DFT results

DFT-r2SCAN predicts that Ca$_{4}$CePa$_{3}$N$_{8}$ in R$\bar{3}$m, rhombohedral has a magnitude of the Ce spin magnetic moment with spin-orbit coupling of 0.68 μ_B and a magnitude of the Pa spin magnetic moment with spin-orbit coupling of 0.18 μ_B.

r²SCAN+U predicts that CuPd$_{2}$PtO$_{6}$ in Cmmm, orthorhombic has a magnitude of the Cu spin magnetic moment with spin-orbit coupling of 0.64 μ_B and a total m$_{s}$ (with SOC) of 0.87 μB per formula unit.

r²SCAN+rVV10 predicts that CsCe$_{2}$CuTeSe$_{3}$ in Cmcm, orthorhombic has a magnitude of the Ce spin magnetic moment with spin-orbit coupling of 1.01 μ_B.

r²SCAN+U gives Tl$_{2}$NpI$_{4}$Br$_{2}$ in C2/m, monoclinic a magnitude of the Np spin magnetic moment with spin-orbit coupling of 2.89 μ_B.